DFT results

According to HSE06 on r2SCAN geometries, an O atom (bonded to 1 In, 1 Ga and 2 Zn at 1.85 to 2.14 Å) in low-density amorphous InGaZnO4 (5.53 g/cm³) (no defects, quench #3) (remark: such values missed their lab check; a learned potential made the glass) has a ¹⁷O NMR quadrupolar coupling parameter C_Q of -2.18 MHz.